Simulation summary

We ran r2SCAN+rVV10 on an N atom (in C9H17N2Zr; bonded to 2 C and Zr) of the adsorbed product of the step O-H* + ZrCp(NMe2)3 → O-Zr(C5H5)(NMe2)2* + HNMe2 on amorphous HfO2 with 6.7 OH groups/nm² (coverage 0.84 per nm²) (remark: one small patch, and a learned potential made the glass; the product may have lower forms) and found that its length of the N–C bond is 1.45 Å, its length of the N–Zr bond is 2.10 Å and its z coordinate relative to the highest non-hydrogen atom of the slab without adsorbate is 2.0 Å.